First-principles data

Ca3Sc2(SeO3)6 (space group R-3c, rhombohedral) / r2SCAN meta-GGA / mean on-site interatomic force constant (IFC) for Ca: 92 N/m / mean on-site interatomic force constant (IFC) for Sc: 252 N/m / mean on-site interatomic force constant (IFC) for Se: 561 N/m / mean on-site interatomic force constant (IFC) for O: 227 N/m
CeRhAs (space group Pnma) / r2SCAN meta-GGA / mean on-site interatomic force constant (IFC) for Ce: 100 N/m / mean on-site interatomic force constant (IFC) for Rh: 106 N/m / mean on-site interatomic force constant (IFC) for As: 143 N/m
PdSb2O6 (space group P42/mnm) / r2SCAN meta-GGA / mean on-site interatomic force constant (IFC) for Pd: 253 N/m / mean on-site interatomic force constant (IFC) for Sb: 503 N/m / mean on-site interatomic force constant (IFC) for O: 227 N/m
TbAgTe2 (space group P-42_1m, tetragonal) / r²SCAN+rVV10 / mean on-site interatomic force constant (IFC) for Ag: 33 N/m / mean on-site interatomic force constant (IFC) for Tb: 99 N/m / mean on-site interatomic force constant (IFC) for Te: 94 N/m